Calculated properties

Si/Cu(100) (single adatom) | DFT-PBEsol (remark: not checked against measurements) | adsorption energy from the free atom (negative if bound): -5.144 eV
Ru adatom (single) on Ru(0001), top layer Ru_3Au in composition | RPBE (remark: the same calculation in r2SCAN+rVV10 missed its lab check on metal adatoms; the added element's arrangement is assumed) | adsorption energy from the free atom (negative if bound): -4.936 eV